DFT results

Within HSE, interstitial F in wurtzite GaN (P63mc) (charge 0, spin 1/2, about Cs symmetry, nucleus: N with 3 Ga at 1.88 to 1.95 Å and 1 F at 2.14 Å, with the most spin) (remark: this charge is never the stable one) is found to have a smallest-magnitude principal value of the ¹⁴N hyperfine tensor of -6.75 MHz, a principal component of A(¹⁴N) with the second-largest magnitude of -6.92 MHz, a largest-magnitude principal value of the ¹⁴N hyperfine tensor of 110 MHz and a core spin-polarisation contribution to the ¹⁴N Fermi contact term of -39.9 MHz.

Within r2SCAN + Kubo-Greenwood on PBEsol geometries, structurally amorphous Ru35Al65 (melt-quenched, atoms at rest) (remark: this method missed its lab check on glasses; the true value may be far higher, owing to localization; one sample is partly crystalline; a learned potential made the glass) is found to have a ρ_res of 349 μΩ·cm.

One NO molecule in Si4O5N2 in non-crystalline form (at one cell's lowest site, centred 2.89 Å from the nearest atom of the undisturbed glass, closest contact N to O 2.88 Å) was studied in rev-vdW-DF2 on r2SCAN+rVV10 geometries (remark: not checked against measurements; a learned potential made the glass; the search can miss sites where the gas takes an electron or reacts), where its incorporation energy E_inc (free-gas reference, negative means bound) equals -0.33 eV.

an extra Ba atom in hydrogenated amorphous silicon nitride (SiN:H) with 20% H (charge 0, mean over cells) was studied in r²SCAN (remark: the glass is a bond-switching model), where its Bader charge of barium (Ba) at the beginning of the diffusion hop equals 1.56 e, its total spin moment at the initial state (IS) of the hop equals 0 μB, its first-neighbor distance of Ba at the starting point of the migration path equals 2.52 angstrom and its distortion energy of the amorphous matrix in the initial state of migration equals 4.91 eV.

the SiH3I/Cu(111) adsorption system was studied in optB88-vdW//rev-vdW-DF2 (remark: the same calculation in rev-vdW-DF2 missed its lab check on binding energies), where its harmonic-oscillator adsorption free energy at 10 Pa, 200 °C equals 0.67 eV, its harmonic-oscillator adsorption free energy at 10 Pa, 300 °C equals 0.92 eV and its harmonic-oscillator adsorption free energy at 10 Pa, 400 °C equals 1.17 eV.

Within harmonic transition-state theory on RPBE//rev-vdW-DF2, the reaction Mo(N(CH3)2)3(NH2)* → Mo(HN(CH3)2)(N(CH3)2)2(NH)* on Mo/N-terminated β-Mo2N(001) is found to have a log10(k1/s⁻¹), forward step, T = 200 °C of -0.6, a log10(k1/s⁻¹), forward step, T = 300 °C of 1.7, a log10(k1/s⁻¹), forward step, T = 400 °C of 3.4 and a 300 °C reverse rate constant, log10(k/s⁻¹) of 2.2.

a free-standing (011) film of 8 cation layers cut from monoclinic (P21/c) ZrO2 (at +1.5% biaxial strain, bare) was studied in r2SCAN+rVV10 (remark: this method missed its lab check), where its (d_1,2 − d_bulk)/d_bulk for cation planes numbered from the surface (mean over both sides of the slab) equals -19.5 %, its (d_2,3 − d_bulk)/d_bulk for cation planes numbered from the surface (mean over both sides of the slab) equals 7.3 %, its (d_3,4 − d_bulk)/d_bulk for cation planes numbered from the surface (mean over both sides of the slab) equals -4.1 % and its (d_4,5 − d_bulk)/d_bulk for cation planes numbered from the surface (mean over both sides of the slab) equals 2.3 %.

the dissociation of NH3* into NH2* and H* on N-terminated ε-TaN(10-11) was studied in r2SCAN+rVV10//rev-vdW-DF2 (remark: not checked against measurements), where its reaction energy with each species adsorbed separately equals -1.30 eV.

the fourth transition state in the aqueous cleavage of the Si-N bond of Si(NH2)2F-NHSiH3 (a cluster model of silicon nitride) by NH3 (3 further explicit waters, etchant at 1 mol/L, associative path; at this point: H transfer) was studied in ωB97M-V/SMD//B3LYP-D4, where its Wiberg bond index of the Si–N bond to the leaving group equals 0.50, its intrinsic atomic orbital (IAO) charge on the Si center equals 1.76 e and its IAO atomic charge on the departing N atom equals -1.01 e.

gaseous Cu(acac)(C2H4) (name: (acetylacetonato)(ethylene)copper) was studied in ωB97X-D3(BJ), where its zero-point vibrational energy (ZPVE) equals 4.559 eV.

Within LAK, LuNiSn (Pnma) (r2SCAN structure, axes b < a < c) is found to have a ρλ along the a axis at constant λ of 19.5 ×10⁻¹⁶ Ω m², a ρ₀λ product along b (constant mean free path approximation) of 12.1 ×10⁻¹⁶ Ω m², a c-axis ρ₀λ figure of merit in the constant-mean-free-path approximation of 24.1 ×10⁻¹⁶ Ω m² and a resistivity × mean free path (constant MFP, based on direction-averaged conductivity) of 17.1 ×10⁻¹⁶ Ω m².

Within r2SCAN+rVV10, P42/nmc tetragonal ZrO2 containing 37.5% cerium on the metal sites (stress-free, one quasi-random Zr20Ce12O64 cell) (remark: not checked against measurements) is found to have a direction-averaged optical permittivity of 5.84.

Within detailed balance with unit sticking on optB88-vdW//rev-vdW-DF2, the H2/W(110) adsorption system (remark: the same calculation in rev-vdW-DF2 missed its lab check on binding energies) is found to have a common logarithm of the desorption rate coefficient k_des in s⁻¹ at 200 °C of 11.0, a common logarithm of the desorption rate coefficient k_des in s⁻¹ at 300 °C of 11.5 and a common logarithm of the desorption rate coefficient k_des in s⁻¹ at 400 °C of 11.9.

A surface Ru atom (bonded to 6 Al and 4 Ru, and to I of the adsorbate; 0.1 Å above the adsorbate-free surface's top heavy atom; one of 6 alike) beside intact adsorbed HfI4 on clean (110) surface of RuAl (coverage 1.00 per nm²) was studied in PBEsol ΔSCF on r2SCAN+rVV10 geometries (remark: its lab check passed, but had no case like this; partly dissociated, with a bond stretched by over 18%), where its Ru 3d5/2 core-level shift with respect to the substrate line equals -0.09 eV.

the gas-phase dissociative ionization e⁻ + TaCl4(NHtBu) → TaCl3(NHtBu) + Cl⁺ + 2 e⁻ was studied in B2GP-PLYP-D3(BJ)//ωB97X-D3(BJ) (remark: not checked against measurements), where its thermochemical threshold Eth(0 K) equals 16.72 eV.

Within HSE06 (relaxed in HSE06), self-trapped holes (a peroxide at charge +2) in amorphous InGaZnO4 of low density (5.53 g/cm³) (mean over sites at the top of the valence band) (remark: a learned potential made the glass; not checked against measurements, and a related check on crystals missed) is found to have an effective two-electron correlation energy (U_eff) of -0.64 eV.

the reaction CpH* → (Cp)* + H* on Si-terminated hexagonal MoSi2(10-11) was studied in harmonic transition-state theory on rev-vdW-DF2 (remark: this method missed its lab check on barriers), where its log10(k1/s⁻¹), forward step, T = 200 °C equals 5.1, its log10(k1/s⁻¹), forward step, T = 300 °C equals 6.5, its log10(k1/s⁻¹), forward step, T = 400 °C equals 7.5, its base-10 logarithm of the per-site reverse rate constant in s⁻¹ at 300 °C and unit coverages equals 7.0 and its base-10 logarithm of the reactive sticking coefficient at 300 °C equals -0.5.

the fragmentation of a C6 chain adsorbed on Al/Co-terminated CoAl(110) into surface-bound CCCC and C2 (chain-C6: a chain of bare carbon atoms) was studied in harmonic transition-state theory on rev-vdW-DF2 (remark: this method missed its lab check on barriers; the barrier may be too low, as DFT didn't follow the whole path), where its log10(k1/s⁻¹), forward step, T = 200 °C equals -2.6, its log10(k1/s⁻¹), forward step, T = 300 °C equals -0.2 and its log10(k1/s⁻¹), forward step, T = 400 °C equals 1.5.

Within PBE0-D3(BJ)/SMD//B3LYP-D4, the aqueous cleavage of the In-N bond of In(OH)2(H2O)-NHIn(OH)2(H2O) (a cluster model of InN) by water (3 further explicit waters, in pure water, hydrolysis) (remark: this method missed its lab check; the change with temperature is unreliable; the metal has fewer neighbors than in many solids, so may react far more easily than its film; the metal may hold too few waters; ωB97M-V's barriers on metals are below measured ones; forms with a further bridge, which can be much lower, were left out) is found to have a log10 of the reaction rate per bond in 1/s from the Eyring equation for pure water at 80 °C of 4.4 and a log10 of the reaction rate per bond in 1/s from the Eyring equation for pure water at 160 °C of 6.0.

Within GGA-PBEsol, interstitial H in zinc-blende AlAs (F-43m) (charge -1) is found to have a smallest eigenvalue of the on-site force-constant matrix of H of 2.0 eV/Å², an on-site force constant of H along the intermediate principal axis of 3.1 eV/Å² and a H self-force constant along the stiffest principal axis of 3.9 eV/Å².

gaseous RhFCl2 (name: dichlorofluororhodium) was studied in ωB97M-V//ωB97X-D3(BJ), where its Rh 4d character of the orbital vacated on vertical ionization equals 52 %, its Cl 3p character of the orbital vacated on vertical ionization equals 45 % and its root-mean-square (RMS) radius of the orbital from which the electron is removed in vertical ionization equals 1.5 angstrom.

Within r2SCAN on r2SCAN+rVV10 geometries, a free-standing (001) film of 6 cation layers cut from polar orthorhombic (Pca21) HfO2 (polar axis c, with 1 × (Cl⁻ added on the positive face and H⁺ added on the negative face) per 26 Å² cell) (remark: not checked against measurements; sensitive to the arrangement of H) is found to have a vacuum level difference between the polar faces (positive minus negative) of 0.40 eV.

layered hexagonal (held flat) AlN with Zn on 8.33% of the cation sites and V on 4.17% of the cation sites (stress-free, one quasi-random Al42Zn4V2N48 cell) was studied in HSE06 on r2SCAN+rVV10 geometries (remark: not checked against measurements), where its valence-band-edge shift from the wurtzite phase, referenced to the anions equals 0.86 eV and its conduction band minimum relative to that of the wurtzite phase, anion-aligned equals -0.38 eV.

Within DD-r2SCAN, a Cr_Si center in beta-Si3N4 (P63/m, #176) (in its lowest form at each charge) (remark: not checked against measurements) is found to have a relaxation volume (charge state -2, electron reservoir at the VBM) of 11.6 Å³ and a relaxation volume for q = -2, EF at the CBM of 7.1 Å³.

Within rev-vdW-DF2, loss of H from the side group of cyclo[C(C(C)(CH3))CHCHC(CO)CHCH]* to the surface, giving cyclo[C(C(C)(CH2))CHCHC(CO)CHCH]* + H*, on Ru(10-11) is found to have a d(C–H) at the transition state for the bond being cleaved of 1.44 angstrom, a magnitude of the imaginary vibrational wavenumber at the saddle point, slab kept rigid of 799 cm^-1, a net Bader charge of the adsorbate at the transition state of -1.66 e and a ZPE difference between transition state and initial state of -0.16 eV.

Zr5AlSb3 (P63/mcm, #193) (r2SCAN structure) was studied in r2SCAN + spin-orbit coupling, where its areal ballistic conductance for transport normal to the (0001) plane equals 0.227 ×10¹⁵ S/m², its areal ballistic conductance for transport normal to the (10-10) plane equals 0.198 ×10¹⁵ S/m², its areal ballistic conductance for transport normal to the (11-20) plane equals 0.197 ×10¹⁵ S/m² and its areal ballistic conductance for transport normal to the (10-11) plane equals 0.221 ×10¹⁵ S/m².

Within rev-vdW-DF2//r2SCAN+rVV10, the reaction O-H* + RuO4 → O-RuO3(OH)* at a full inhibitor layer of butanoic acid (bound by nPrCOOH + OH* → C4H7O2* + H2O; 3.4 per nm²) on a-SiO2 with a surface OH coverage of 4.1 per nm² (1.45 nm² cell) (remark: not checked against measurements; an unconfirmed saddle; one patch of a glass that a learned potential made; the slab has a lower form) is found to have an ETS relative to the separated reactants of 1.61 eV, an activation barrier from the adsorbed state of 2.02 eV and a TS energy on the inhibited surface relative to that on the uninhibited surface, each at its best site of 0.90 eV.

TiNi2Cu (Pmmn, #59) (r2SCAN structure, axes a < c < b) was studied in LAK + Boltzmann transport with a constant mean free path (remark: the same calculation in r2SCAN missed its lab check; so anisotropic that a polycrystal's value can lie far from the mean), where its apparent carrier density 1/(e·abs(⟨RH⟩)) at 295 K equals 7.75 ×10²² cm⁻³ and its Hall-effect mobility at 295 K per nm of carrier mean free path equals 0.678 cm² V⁻¹ s⁻¹.

the gas-phase reaction Ir(iPr-amd)(CO)2 + NH3 → Ir(NH2)(CO)2 + HiPr-amd (iPr-amd: N,N'-diisopropylacetamidinato) was studied in transition-state theory on CCSD(T)//PBE0-D3(BJ) (remark: not checked against measurements; the saddle lies below the separated products; the barrier from the reactants' complex may be much higher), where its log10(k_obs/s⁻¹) under pseudo-first-order conditions, 100 Pa co-reactant, 200 °C equals -6.8, its log10(k_obs/s⁻¹) under pseudo-first-order conditions, 100 Pa co-reactant, 300 °C equals -4.1 and its log10(k_obs/s⁻¹) under pseudo-first-order conditions, 100 Pa co-reactant, 400 °C equals -2.1.

A Sn_Si-N_i pair in diamond cubic Si (Fd-3m, #227) (charge 0, spin 1/2, about Cs symmetry, nucleus: Si with 4 Si at 2.33 to 2.36 Å, 3.75 Å from the atom with the most spin, mean of 2 alike) was studied in HSE (remark: sensitive to the k-mesh), where its net spin within the atom's Voronoi cell equals 0.030 electrons, its local s-channel spin population (PAW-sphere projection) equals 0.003 electrons, its atomic p spin population ρp (PAW sphere) equals 0.008 electrons and its integrated d spin density inside the atomic PAW sphere equals 0.001 electrons.

Within transition-state theory on optB88-vdW//r2SCAN+rVV10, the reaction Ru(EtCp)2 → Ru(EtCp)* + EtCp* (Ru(EtCp)2 = bis(ethylcyclopentadienyl)ruthenium) on a-TiO2 with a surface OH coverage of 4.1 per nm² (1.46 nm² cell, gas at 10 Pa) (remark: r2SCAN+rVV10 missed its lab check on sticking probabilities; a higher saddle may lie on the way; one patch of a glass that a learned potential made; the product can fall back, so it assumes a further step that takes 1 s; the saddle covers only part of the step; the saddle may be that of another motion; with estimated vibrations) is found to have a log10 of the net rate per site in s⁻¹ at 150 °C, ignoring competing reactions of -23.8, a log10 of the net rate per site in s⁻¹ at 250 °C, ignoring competing reactions of -18.0, a log10 of the net rate per site in s⁻¹ at 350 °C, ignoring competing reactions of -17.1 and a log10 of the net rate per site in s⁻¹ at 450 °C, ignoring competing reactions of -16.8.

the reaction SiH4* → SiH3* + H* on Mo(110) precovered with 8.0 O per nm² (1.12 nm² cell) was studied in harmonic transition-state theory on optB88-vdW//rev-vdW-DF2 (remark: the same calculation in rev-vdW-DF2 missed its lab check on clean surfaces' barriers; the layer rearranges into a higher form than its reference, and a lower one may exist; an adsorbed state may be short-lived; it may split as it lands), where its log10(k1/s⁻¹), forward step, T = 200 °C equals 10.4, its log10(k1/s⁻¹), forward step, T = 300 °C equals 10.9 and its log10(k1/s⁻¹), forward step, T = 400 °C equals 11.3.